Mobile holes (h⁺) in USrBa<sub>2</sub>O<sub>6</sub> (P2<sub>1</sub>/c, no. 14) was studied in HSE06 + SOC, where its Seebeck coefficient at 900 K and a carrier concentration of 1e+18 cm⁻³ equals 838 uV/K, its Seebeck coefficient at 900 K and a carrier concentration of 1e+19 cm⁻³ equals 640 uV/K, its Seebeck coefficient at 900 K and a carrier concentration of 1e+20 cm⁻³ equals 442 uV/K and its Seebeck coefficient at 900 K and a carrier concentration of 1e+21 cm⁻³ equals 242 uV/K.